Computed values

Task: estimate the HSE06 ΔSCF on r2SCAN geometries result for a boron–vacancy defect pair (BMg–VMg) in MgO (magnesium oxide) (Fm-3m) (charge -1, atom: O with 1 B at 1.46 Å and 4 Mg at 2.11 to 2.27 Å, 1.5 Å from the defect) (remark: such values missed their lab check).
Answer: EB(O 1s) − EB(O 1s, perfect crystal) 1.26 eV

Task: estimate the r2SCAN ΔSCF result for an O atom (neighbours In at 2.07 Å (which has 6 O), In at 2.16 Å (6 O), In at 2.23 Å (6 O), In at 2.41 Å (6 O)) in amorphous 4:1:1 indium-gallium-zinc oxide (defect-free, quenched sample 7) (remark: not checked against measurements; a learned potential made the glass).
Answer: O 1s core-level binding energy shift relative to the O average in the defect-free film -0.84 eV

Task: estimate the r2SCAN ΔSCF result for the O atom (of those within 4 Å) whose 1s level changes most at an O vacancy holding two H (charge 0) in a-In-Ga-O (cation ratio In:Ga = 1:1) (remark: not checked against measurements; a learned potential made the glass; some sites include a lasting rearrangement of the glass).
Answer: average O 1s binding energy shift of 8 sites with respect to the O average in the defect-free film -0.02 eV, O 1s BE shift vs. the defect-free film's O mean (lowest of 8 sites) -0.52 eV, O 1s core-level binding energy shift relative to the O average in the defect-free film (maximum over 8 sites) 1.01 eV and 1σ scatter in ΔEB(O 1s) over 8 sites 0.54 eV

Q: What does LAK ΔSCF on r2SCAN geometries give for an O atom (neighbours Ga at 2.04 Å (which has 5 O), In at 2.21 Å (6 O), In at 2.27 Å (6 O), In at 2.29 Å (6 O)) in amorphous In-Ga-Zn oxide (In:Ga:Zn = 2:1:2) (defect-free, quenched sample 7) (remark: not checked against measurements; a learned potential made the glass)?
A: The O 1s core-level binding energy shift relative to the O average in the defect-free film is -0.56 eV.